According to r2SCAN+rVV10, Sc₂VTe₄ (Cm, no. 8) has a shear modulus of 31 GPa and a tensile modulus of 78 GPa.
According to r2SCAN, ZrMoN (P4/nmm, no. 129) has a shear modulus of 145 GPa and a tensile modulus of 367 GPa.
According to r2SCAN, Li₂Lu₃Si₃ (Cmcm, no. 63) has a shear modulus of 53.6 GPa and a tensile modulus of 128 GPa.
At the r2SCAN+U level, cobalt(IV) fluoride (P2₁/c, no. 14) shows a shear modulus of 15 GPa and a tensile modulus of 37 GPa.